Simulation summary

the gas-phase dissociation ReO2Me⁻ → ReO2⁻ + CH3 by ωB97M-V//ωB97X-D3(BJ) (remark: not checked against measurements) => energy of dissociation at 0 K 3.03 eV
amorphous Al2O3 surface with an OH density of 7.2 nm⁻², reaction Mo(cht)(CO)3 → Mo(cht)(CO)2* + CO (Mo(cht)(CO)3 = tricarbonyl(cycloheptatriene)molybdenum), lateral cell area 1.11 nm², under 10 Pa of gas by transition-state theory on rev-vdW-DF2//r²SCAN+rVV10 (remark: this method missed its lab check on sticking probabilities; one patch of a glass that a learned potential made; the slab has a lower form) => Arrhenius activation energy referenced to the adsorbed state at 250 °C 1.40 eV, log10 of the rate constant from the adsorbed state in s⁻¹ at 250 °C -0.7, common logarithm of the rate coefficient for the reverse process (per second) at 250 °C 6.8, log10 of the reactive uptake coefficient at 250 °C -11.2